{"compound": "tungsten dioxide", "space_group": "P2₁/c", "method": "r²SCAN+U", "bulk modulus [GPa]": 150}
{"compound": "Al₁₂Ni₇Na₉O₃₆", "space_group": "Amm2", "method": "r2SCAN", "remark": "the magnetic order is undecided", "magnetic moment [μB per atom]": 0.05}